DFT results

- an SnS-type monolayer of SiGeSeTe (Si and Se above, Ge and Te below), relaxed from a polar start: DFT (r2SCAN) (remark: not checked against measurements; the polarization's branch is taken from another method; another form is lower than the polar one) in-plane 2D polarization 537 pC/m, metal-ion effective charge averaged over its polar off-centering 4.6 e